Task: estimate the r²SCAN, at 0 K, by one route result for ordered Sr0.25Ca0.75ZrO3 (space group R3).
Answer: spontaneous polarisation 43.7 μC/cm²

Q: What does r²SCAN, at 0 K, by one route give for Sr3Sc4O9 (space group R3)?
A: The spontaneous polarisation is 11.0 μC/cm².

Q: What does r²SCAN, at 0 K, by one route give for Th2MoO5 (space group I4/m)?
A: The spontaneous polarisation is 0 μC/cm².